Computed values

| Formula | Space group | Case | Functional | Remark | ΔE<sub>sub</sub> [eV] |
|---|---|---|---|---|---|
| FePdSi4 | R-3m | Ag substituting for Pd, 1 in 4 | PBEsol | - | 1.98 |
| B3 AlP | - | substitutional Se on the P site, substitution level 1/27 | PET-MAD-S 1.6+D3(BJ) (machine-learned potential) | - | -0.40 |
| ordered W<sub>0.5</sub>Mo<sub>0.5</sub>Se<sub>0.5</sub>S<sub>0.5</sub>Te | P3m1 | substitutional As on the Se site, substitution level 1/4 | LDA | doubtful: it includes the strain energy of another functional's geometry | 1.30 |
| SiAl7 | P4/mmm | Sn substituting for Si, 1 in 8 | MACE-MPA-0 (machine-learned potential) | - | 0.35 |
| ordered Si<sub>0.5</sub>Ge<sub>0.5</sub> | R3m | substitutional As on the Ge site (site 3 of 5), substitution level 1/20 | PBEsol | - | 0.41 |
| ordered Hf<sub>0.75</sub>Zr<sub>0.25</sub>O<sub>2</sub> | Pmm2 | substitutional In on the Hf site (site 1 of 2), substitution level 1/6 | revPBE | doubtful: it includes the strain energy of another functional's geometry | 8.06 |
| ordered Ge<sub>0.125</sub>Sn<sub>0.875</sub> | P-43m | substitutional P on the Ge site, substitution level 1/4 | r²SCAN | doubtful: it includes the strain energy of another functional's geometry | 0.34 |
| AlGaScN<sub>3</sub> | P3m1 | substitutional Si on the Ga site (site 2 of 2), substitution level 1/6 | PBE | - | 0.05 |
| ordered Sn<sub>0.1</sub>Ge<sub>0.9</sub> | Cm | substitutional P on the Ge site (site 8 of 9), substitution level 1/27 | PBE | doubtful: it includes the strain energy of another functional's geometry | 0.50 |
| defect chalcopyrite Ga<sub>2</sub>HgTe<sub>4</sub> | - | substitutional Cd on the Ga site (site 1 of 2), substitution level 1/10 | PBE+D4 | doubtful: it includes the strain energy of another functional's geometry | 0.63 |
| Al<sub>9</sub>Nb<sub>3</sub>Ti<sub>4</sub> | P4/mmm | substitutional Zr on the Ti site (site 3 of 3), substitution level 1/8 | WC | doubtful: it includes the strain energy of another functional's geometry | -0.15 |
| Sc<sub>3</sub>ThAs<sub>4</sub> | Pm-3m | substitutional Ta on the Th site, substitution level 1/4 | PBEsol | - | 1.21 |